Formula & Space group & System & Functional & Remark & ³¹P Fermi contact hyperfine constant [MHz] & Axial hyperfine parameter b of phosphorus-31 (with A∥ = a + 2b) [MHz] \\
\hline
zinc-blende GaP & F-43m & Si on P's site, charge 0, spin 1/2, about Cs symmetry, nucleus: P with 4 Ga at 2.36 to 2.39 Å, 3.82 Å from the atom with the most spin, mean of 2 alike & r2SCAN on HSE06 geometries & probably depends on the cell's size; sensitive to the k-mesh; the isotropic part lacks core polarization & 31.7 & 18.9 \\